Calculated properties

Compound	Space group	Case	experimental value	Method	Remark	Calculated VBM–CBM gap [eV]
cubic ReV<sub>3</sub>	Fm-3m, No. 225	-	ReV3 (A15, Pm-3n): band gap = 0 eV (a metal, no gap)	hybrid DFT (HSE06)	-	0.0
hexagonal AsC<sub>2</sub>SeZr<sub>4</sub>	P-6m2, No. 187	-	-	HSE12s+SOC	-	0.0
tetragonal AgCd<sub>5</sub>	P4/mmm, No. 123	-	-	DFT (r2SCAN)	-	0.0
ScGe2SbSe5	Cm	-	-	ωB97X	-	5.2
Ca2Rh2Ag	Immm	-	-	hybrid DFT (HSE06)	-	0.0
rhombohedral C<sub>5</sub>Nb<sub>2</sub>Si<sub>2</sub>Zr	R3m, No. 160	-	-	HISS	-	0.0
tetragonal AuMg<sub>3</sub>Pt<sub>2</sub>	P4/mmm, No. 123	+1.5% biaxial strain parallel to (110)	-	r2SCAN-L	-	0.0
WMoCrC3	P-6	-	-	DFT (LDA)	-	0.0
orthorhombic Au<sub>2</sub>BaSe<sub>4</sub>Sn	I222, No. 23	-	-	r2SCAN0	-	2.3
wurtzite BeS	-	-	BeS (F-43m): band gap = 5.5 eV	GLLB-SC	-	5.7
tetragonal CdLiPTe<sub>4</sub>	I-4, No. 82	-	-	WC	-	0.4
orthorhombic CdPb<sub>3</sub>Te<sub>4</sub>	Cmmm, No. 65	-	-	hybrid DFT (HSE06)	doubtful: so small a gap may close between the k-points	0.1
hexagonal InZr<sub>3</sub>	P6<sub>3</sub>/mmc, No. 194	using the Ti<sub>3</sub>In cell parameters	-	AM05	-	0.0
tetragonal CuRhTi<sub>4</sub>	P4/mmm, No. 123	-	-	hybrid DFT (HSE06)	-	0.0
tetragonal Mo<sub>5</sub>W<sub>3</sub>	P4/mmm, No. 123	using the Ta<sub>5</sub>W<sub>3</sub> cell parameters	-	hybrid DFT (HSE06)	-	0.0
tetragonal Ag<sub>3</sub>Ca<sub>2</sub>Sc	P4/mmm, No. 123	-	-	HSE12s	-	0.0